First-principles data

crystal & space group & system & theory & remark & result & lab value \\
\hline
intermetallic MoRhNi & P6$_3$/mmc & - & DFT (PBEsol) & - & lowest optical phonon frequency at Γ (imaginary shown as negative) -55.57 cm⁻¹ & - \\
CsRb$_2$MgCl$_5$ (cesium rubidium magnesium chloride) & Immm & - & DFT (LDA) & - & ΔH$_f$ -2.16 eV atom⁻¹ & - \\
MnSe2 & P63/mmc & on the lattice of VSe2 & DFT (PBEsol) & - & magnetic moment 0.84 Bohr magnetons per atom & MnSe2 (P-3m1): saturation moment per atom = 1.3 μB (monolayer, film, approximate, MBE-grown on GaSe-seeded GaAs) \\
ZrAlB4 & Pmma & 2 + 2 superlattice & DFT (r2SCAN) & - & density ρ 4.745 g/cm^3; mean nearest-neighbor separation 1.980 angstrom; a-axis length 5.383 angstrom; b 3.428 angstrom; unit-cell parameter c 6.125 angstrom; avg. distance from Zr to its 12 NNs 2.488 angstrom & - \\
ordered Cs$_{0.25}$Rb$_{0.75}$Te & Pm & - & DFT (PBEsol) & - & cell volume per atom 39.2 A^3/atom & - \\
Co2P2SeS & P21 & - & HSEsol & doubtful & hole effective mass (harmonic mean over directions) 0.320 m₀ & - \\
intermetallic MgSr$_2$Al$_7$ & P-4m2 & - & DFT (PBEsol) & - & cell volume per atom 22.3 A^3/atom & - \\
B4 magnesium selenide & - & - & DFT (r2SCAN) & - & cell volume per atom 26.2 A^3/atom & - \\
Pb2CdSn2S5 & R-3m & +1.5% biaxial strain in the (0001) plane & r2SCAN+rVV10 & - & calculated E$_g$ (direct) 0.382 eV & - \\
Zr$_4$Al$_5$B$_3$ (zirconium aluminum boride) & P-6m2 & - & PET-OMAD-S (machine-learned potential) & - & G$_{VRH}$ 82.89 GPa; aggregate Young's modulus Y (VRH) 205.3 GPa; highest phonon frequency at q = 0 for the cell used in the calculation 620.7 cm⁻¹; polycrystalline Poisson's ratio ν (Hill average) 0.238; polycrystalline longitudinal elastic wave velocity v$_l$ 6.997 km s⁻¹; v$_t$ (polycrystal) 4.101 km s⁻¹ & - \\
GeBiTe2Se & C2 & - & r2SCAN+D3(BJ) & - & shortest Ge–neighbor distance in the first coordination shell 2.379 angstrom; longest Ge–X distance (X = first-shell neighbor) 2.590 angstrom & - \\
SrCaMgAsSb & Cmc21 & - & DFT (PBEsol) & doubtful: two programs disagree under PBEsol & hole effective mass (harmonic mean over directions) 1.306 m₀ & - \\
rhombohedral Al4C3 & R-3m & -1% biaxial strain in the (10-10) plane & hybrid DFT (HSE06) & - & calculated E$_g$ (direct) 2.864 eV & - \\
LaCoP & I41md & -0.8% biaxial strain in the (001) plane & r2SCAN+SOC & - & cell volume per atom 18.6 A^3/atom & - \\
wurtzite gallium monoarsenide & P6$_3$mc & under +2.25% shear between [0001] and [11-20] & hybrid DFT (HSE06) & - & calculated E$_g$ (direct) 1.251 eV; strain energy 1.397 meV per atom; σ$_{shear}$ 0.867 GPa & unstrained GaAs (sphalerite, F-43m): band gap = 1.42 eV (298 K) \\
LaRhAs (lanthanum rhodium arsenide) & I4$_1$md & - & DFT (PBEsol) & - & calculated electronic band gap 0.00 eV & - \\